Calculated properties

Crystal, Symmetry, Theory, Result
ZnAu11Ba, C2/m, r2SCAN, unscreened free-electron (Drude) plasma energy 4.94 eV; lowest principal unscreened plasma frequency 4.52 eV; Q_LSP (−ε′/ε″) at 633 nm 1.1; αs (opaque sample) 32 %; light transmittance τv of a 10 nm layer 38 %; width of the hyperbolic frequency range 0.00 eV
Au2Pd3Y2, C2/m, r2SCAN, unscreened free-electron (Drude) plasma energy 3.72 eV; lowest principal unscreened plasma frequency 3.35 eV; energy of the lowest plasmon mode 10.64 eV; αs (opaque sample) 48 %; light transmittance τv of a 10 nm layer 33 %; width of the hyperbolic frequency range 0.00 eV
HgPt5P, P4/mmm, r2SCAN, unscreened free-electron (Drude) plasma energy 4.43 eV; lowest principal unscreened plasma frequency 4.02 eV; Q_LSP (−ε′/ε″) at 633 nm 0.11; αs (opaque sample) 37 %; light transmittance τv of a 10 nm layer 17 %; width of the hyperbolic frequency range 0.00 eV
Ti4AlCO2, P63/mmc, r2SCAN, unscreened free-electron (Drude) plasma energy 2.92 eV; lowest principal unscreened plasma frequency 2.46 eV; energy of the lowest plasmon mode 13.50 eV; Q_LSP (−ε′/ε″) at 633 nm 0.18; αs (opaque sample) 44 %; light transmittance τv of a 10 nm layer 29 %
ordered BaAg2Sb1.5As0.5, P-4m2, r2SCAN+rVV10, unscreened free-electron (Drude) plasma energy 3.92 eV; lowest principal unscreened plasma frequency 1.99 eV; energy of the lowest plasmon mode 11.38 eV; αs (opaque sample) 51 %; light transmittance τv of a 10 nm layer 39 %; width of the hyperbolic frequency range 0.18 eV
NiVNb, Amm2, r2SCAN, unscreened free-electron (Drude) plasma energy 2.08 eV; lowest principal unscreened plasma frequency 1.91 eV; energy of the lowest plasmon mode 10.04 eV; Q_LSP (−ε′/ε″) at 633 nm 0.10; αs (opaque sample) 35 %; light transmittance τv of a 10 nm layer 15 %
Pd4GeSe8, R-3m, r2SCAN, unscreened free-electron (Drude) plasma energy 3.26 eV; energy of the lowest plasmon mode 18.64 eV; Q_LSP (−ε′/ε″) at 633 nm 0.17; αs (opaque sample) 44 %; light transmittance τv of a 10 nm layer 24 %; width of the hyperbolic frequency range 0.00 eV
Al3AgLa3Si2, P-62m, r2SCAN, unscreened free-electron (Drude) plasma energy 2.66 eV; lowest principal unscreened plasma frequency 2.01 eV; energy of the lowest plasmon mode 13.39 eV; αs (opaque sample) 42 %; light transmittance τv of a 10 nm layer 17 %; width of the hyperbolic frequency range 0.00 eV
TlNa, P6_3/mmc, r2SCAN, unscreened free-electron (Drude) plasma energy 2.18 eV; lowest principal unscreened plasma frequency 0.95 eV; energy of the lowest plasmon mode 9.29 eV; Q_LSP (−ε′/ε″) at 633 nm 0.80; αs (opaque sample) 36 %; light transmittance τv of a 10 nm layer 30 %
SnGaPdIrSr, P4/nmm, r2SCAN, unscreened free-electron (Drude) plasma energy 4.30 eV; lowest principal unscreened plasma frequency 3.63 eV; energy of the lowest plasmon mode 12.62 eV; Q_LSP (−ε′/ε″) at 633 nm 0.34; αs (opaque sample) 39 %; light transmittance τv of a 10 nm layer 33 %
MoNbTa, Fmm2, r2SCAN, unscreened free-electron (Drude) plasma energy 7.64 eV; lowest principal unscreened plasma frequency 7.08 eV; energy of the lowest plasmon mode 23.01 eV; Q_LSP (−ε′/ε″) at 633 nm 0.15; αs (opaque sample) 32 %; light transmittance τv of a 10 nm layer 18 %
Al3AgTi2, R-3m, r2SCAN, unscreened free-electron (Drude) plasma energy 3.28 eV; lowest principal unscreened plasma frequency 3.12 eV; energy of the lowest plasmon mode 16.84 eV; Q_LSP (−ε′/ε″) at 633 nm 0.08; αs (opaque sample) 45 %; light transmittance τv of a 10 nm layer 27 %
Y2PtAl6Si4, R-3m, r2SCAN, unscreened free-electron (Drude) plasma energy 3.98 eV; lowest principal unscreened plasma frequency 2.00 eV; energy of the lowest plasmon mode 16.10 eV; αs (opaque sample) 48 %; light transmittance τv of a 10 nm layer 23 %; width of the hyperbolic frequency range 0.15 eV
Al2GaZn, P6_3/mmc, r2SCAN, unscreened free-electron (Drude) plasma energy 9.97 eV; lowest principal unscreened plasma frequency 9.60 eV; energy of the lowest plasmon mode 14.89 eV; Q_LSP (−ε′/ε″) at 633 nm 2.1; αs (opaque sample) 10 %; light transmittance τv of a 10 nm layer 8 %
ZnRh4Nb3, Pmma, r2SCAN, unscreened free-electron (Drude) plasma energy 3.30 eV; energy of the lowest plasmon mode 11.70 eV; Q_LSP (−ε′/ε″) at 633 nm 0.01; αs (opaque sample) 36 %; light transmittance τv of a 10 nm layer 15 %; width of the hyperbolic frequency range 0.00 eV
Sc8CAs3Se4, R-3m, r2SCAN, unscreened free-electron (Drude) plasma energy 3.70 eV; lowest principal unscreened plasma frequency 3.37 eV; energy of the lowest plasmon mode 18.10 eV; αs (opaque sample) 63 %; light transmittance τv of a 10 nm layer 43 %; width of the hyperbolic frequency range 0.00 eV
Ti4InN2S, P-6m2, r2SCAN, unscreened free-electron (Drude) plasma energy 3.65 eV; lowest principal unscreened plasma frequency 2.82 eV; energy of the lowest plasmon mode 16.00 eV; Q_LSP (−ε′/ε″) at 633 nm 0.09; αs (opaque sample) 44 %; light transmittance τv of a 10 nm layer 25 %
Zr4N3S, P63/mmc, r2SCAN, unscreened free-electron (Drude) plasma energy 4.38 eV; lowest principal unscreened plasma frequency 3.01 eV; energy of the lowest plasmon mode 15.76 eV; Q_LSP (−ε′/ε″) at 633 nm 0.48; αs (opaque sample) 31 %; light transmittance τv of a 10 nm layer 23 %
ordered ScHf0.5Zr0.5P2, P2/m, r2SCAN, unscreened free-electron (Drude) plasma energy 5.28 eV; lowest principal unscreened plasma frequency 5.07 eV; energy of the lowest plasmon mode 18.61 eV; αs (opaque sample) 52 %; light transmittance τv of a 10 nm layer 42 %; width of the hyperbolic frequency range 0.00 eV
Cu2Mg3Ca4, C2/m, r2SCAN, unscreened free-electron (Drude) plasma energy 4.01 eV; lowest principal unscreened plasma frequency 3.35 eV; energy of the lowest plasmon mode 9.70 eV; Q_LSP (−ε′/ε″) at 633 nm 1.6; αs (opaque sample) 24 %; light transmittance τv of a 10 nm layer 50 %
Ga3ZnSr2, Cm, r2SCAN, unscreened free-electron (Drude) plasma energy 3.39 eV; lowest principal unscreened plasma frequency 2.92 eV; energy of the lowest plasmon mode 12.07 eV; αs (opaque sample) 46 %; light transmittance τv of a 10 nm layer 16 %; width of the hyperbolic frequency range 0.00 eV
Ca3Au2Ge, Cmmm, r2SCAN, unscreened free-electron (Drude) plasma energy 4.31 eV; lowest principal unscreened plasma frequency 3.16 eV; energy of the lowest plasmon mode 11.66 eV; Q_LSP (−ε′/ε″) at 633 nm 0.79; αs (opaque sample) 32 %; light transmittance τv of a 10 nm layer 43 %
SnRu5Nb2B2, P4/mbm, r2SCAN, unscreened free-electron (Drude) plasma energy 3.11 eV; lowest principal unscreened plasma frequency 1.42 eV; energy of the lowest plasmon mode 23.67 eV; αs (opaque sample) 46 %; light transmittance τv of a 10 nm layer 14 %; width of the hyperbolic frequency range 0.00 eV
BiAl2Au8, C2/m, r2SCAN, unscreened free-electron (Drude) plasma energy 5.38 eV; lowest principal unscreened plasma frequency 5.13 eV; Q_LSP (−ε′/ε″) at 633 nm 0.85; αs (opaque sample) 26 %; light transmittance τv of a 10 nm layer 19 %; width of the hyperbolic frequency range 0.00 eV
GaSc6Se3S2, C2/m, r2SCAN, unscreened free-electron (Drude) plasma energy 3.61 eV; lowest principal unscreened plasma frequency 2.68 eV; energy of the lowest plasmon mode 18.19 eV; Q_LSP (−ε′/ε″) at 633 nm 0.15; αs (opaque sample) 51 %; light transmittance τv of a 10 nm layer 48 %
SnSc6Ge2Se3, C2/m, r2SCAN, unscreened free-electron (Drude) plasma energy 2.30 eV; lowest principal unscreened plasma frequency 2.13 eV; energy of the lowest plasmon mode 16.58 eV; αs (opaque sample) 56 %; light transmittance τv of a 10 nm layer 34 %; width of the hyperbolic frequency range 0.00 eV
RhPdTe6, R-3, r2SCAN+rVV10, unscreened free-electron (Drude) plasma energy 3.98 eV; lowest principal unscreened plasma frequency 3.53 eV; energy of the lowest plasmon mode 17.72 eV; Q_LSP (−ε′/ε″) at 633 nm 0.38; αs (opaque sample) 33 %; light transmittance τv of a 10 nm layer 17 %
HfZr5In4, P4/mmm, r2SCAN, unscreened free-electron (Drude) plasma energy 4.17 eV; lowest principal unscreened plasma frequency 2.43 eV; energy of the lowest plasmon mode 14.42 eV; αs (opaque sample) 45 %; light transmittance τv of a 10 nm layer 27 %; width of the hyperbolic frequency range 0.00 eV
Ni2CaP4, Fddd, r2SCAN, unscreened free-electron (Drude) plasma energy 2.99 eV; lowest principal unscreened plasma frequency 2.47 eV; energy of the lowest plasmon mode 18.62 eV; αs (opaque sample) 55 %; light transmittance τv of a 10 nm layer 35 %; width of the hyperbolic frequency range 0.00 eV
Y8Si3SeS4, R-3m, r2SCAN, "unscreened free-electron (Drude) plasma energy 3.67 eV; energy of the lowest plasmon mode 16.74 eV; αs (opaque sample) 61 %; light transmittance τv of a 10 nm layer 46 %; width of the hyperbolic frequency range 0.00 eV; mean ε2 over 800–2500 nm (interband only, no Drude term) 6.1"
Sn3In2Ba, C2/m, r2SCAN, unscreened free-electron (Drude) plasma energy 3.91 eV; lowest principal unscreened plasma frequency 3.36 eV; energy of the lowest plasmon mode 11.22 eV; Q_LSP (−ε′/ε″) at 633 nm 0.60; αs (opaque sample) 29 %; light transmittance τv of a 10 nm layer 16 %
Cu2BaGe2, P4/nmm, r2SCAN, unscreened free-electron (Drude) plasma energy 5.13 eV; lowest principal unscreened plasma frequency 3.48 eV; energy of the lowest plasmon mode 12.33 eV; Q_LSP (−ε′/ε″) at 633 nm 0.64; αs (opaque sample) 40 %; light transmittance τv of a 10 nm layer 48 %